Computed values

With RPBE, we obtain for a sheet of Hf3Zr2S10 (uniaxial strain of +1.5% parallel to the shortest primitive vector, no Poisson relaxation) an ionisation energy of 6.41 eV.
With optB88-vdW, we obtain for a sheet of zirconium dioxide an ionisation energy of 8.10 eV.
Calculations on a sheet of MoW3S2Se6 (+1% in-plane biaxial strain) with r²SCAN+rVV10 (remark: doubtful) yield an ionisation energy of 5.74 eV.
With GGA-PBEsol, we obtain for a sheet of Bi2GaSbTe6 an ionisation energy of 5.14 eV.